Simulation summary

formula & space group & system & theory & remark & result \\
\hline
Zn$_2$SnSe$_4$ & I$\bar{4}$ & Al substitutional on Zn, on the 2c site with fractional coordinates (0, 0.5, 0.25) & HSE & - & trap level E$_t$ − E$_v$ (+/0) 1.75 eV; trap depth E$_c$ − E$_t$ (+/0) 0.02 eV \\
LaIr$_2$B$_2$ & Fddd & (111) surface plane, La termination above B & r²SCAN & - & work function φ 2.6 eV \\
Sr$_2$CuGaO$_3$S & P4/nmm & Dy substitutional on Sr, on the 2c site with fractional coordinates (0.25, 0.25, 0.18) & r²SCAN with HSE06 band edges & 4f levels left out & trap level E$_t$ − E$_v$ (+/0) 2.04 eV; trap depth E$_c$ − E$_t$ (+/0) 0.02 eV \\
defect chalcopyrite HgAl2Se4 & I-4 & Al on Hg's site & HSE & further charges may be stable & trap level E$_t$ − E$_v$ (+/0) 2.39 eV; trap depth E$_c$ − E$_t$ (+/0) 0.02 eV \\
Er$_2$Fe$_2$Si$_2$C & C2/m & (001) surface plane, Si termination above Fe & r²SCAN & - & surface energy per unit area 2.0 J/m2 \\
α-Al$_2$O$_3$ & R$\bar{3}$c & defect pair of a C substitutional on Al and a C substitutional on O & PBE0 & the host may rearrange around C_Al–C_O(+7); C_Al–C_O(+7) may not be converged; C_O(+6) may not be converged; a level of C_Al–C_O may be missing & pair binding energy (($\mathrm{C_{Al}}$–$\mathrm{C_{O}}$)$^{•••••••}$ formed from $\mathrm{C_{Al}}^{•}$ + $\mathrm{C_{O}}^{••••••}$, isolated defects minus complex) 0.70 eV \\
AlAs & - & diffusion of interstitial He, zinc-blende, q=0 & RPA+ on r²SCAN's orbitals & - & ΔE$_m$ for three-dimensional migration 0.74 eV \\
CsRb$_2$CdH$_5$ & I4/mcm & Li substitutional on Cd, in equilibrium with the host's decomposition products & r²SCAN with HSE06 band edges & further charges may be stable & formation energy at the VBM for charge state +1 -0.15 eV; formation energy at the VBM for charge state -1 2.84 eV \\
SeO$_2$ & P4$_2$/mbc & (110) surface plane, a half-occupied layer of O termination above Se & r²SCAN+rVV10 & - & displacement of surface oxygen atoms away from the middle of the slab -0.18 angstrom \\
high-temperature Ru$_2$Ge$_3$ & - & (001) surface plane, Ru termination above 2 Ge & r²SCAN & - & work function φ 4.3 eV \\
bixbyite In2O3 & Ia-3 & Hf on In's site next to Hf on In's site & HSE & shallow levels aren't counted & only stable defect charge 2 e \\
Na$_5$Hf$_2$F$_{13}$ & C2/m & Nb substitutional on Hf & r²SCAN with HSE06 band edges & - & PL FWHM (300 K, hole capture, initial charge 0) 0.81 eV \\
Ag$_2$GeTe$_2$S & Cmc2$_1$ & Sb substitutional on Ge, defect formation energy minimized over growth conditions & r²SCAN+rVV10 with HSE06 band edges & - & formation energy at the VBM for charge state -1 0.89 eV \\
BeSnAsP & I2$_1$2$_1$2$_1$ & (110) surface plane, P termination above BeSn, from the bulk band edges & r²SCAN & - & E$_{vac}$ − E$_{VBM}$ 5.2 eV \\
Sr3Pt4Al4 & I-43m & (110) surface, ending in 2 Sr over Pt & r²SCAN & - & work function φ 2.7 eV \\
Ca$_3$Ni$_8$Cu & R$\bar{3}$m & diffusion of interstitial Ni, path: the easiest that leads in all three directions & r²SCAN on a learned potential's paths & - & E$_m$ (3D) 0.56 eV \\